Computed values

Ti₂Zn (space group No. 194) was studied in HSE06 (remark: doubtful: a missing or small moment may come from starting with too little spin, or none), where its c33 equals 233.7 GPa and its c44 equals 63.00 GPa.
Within MACE-MPA-0 (machine-learned potential), CuSc₂InN (space group No. 123) (remark: without LO-TO splitting) is found to have an ω_max(Γ) of 357 cm⁻¹.